Simulation summary

According to r2SCAN meta-GGA, the (10-11) surface of D88 Zr5Si3 (terminated by 2 Zr over Si) has a work function of 3.27 eV. At the r²SCAN+rVV10 level, the (101) surface of RhBi3 [Pnma] (terminated by Bi over Bi, Bi and Bi) shows a work function of 3.88 eV. At the r2SCAN meta-GGA level, the (10-10) surface of TmMgGa [P-62m] (ending in TmMgGa over Mg) shows a work function of 3.68 eV. At the r2SCAN meta-GGA level, the (001) surface of Y5Rh4Ir [P4/mmm] (terminated by half a layer of Rh over Y, Rh, Y and Ir) shows a work function of 3.60 eV.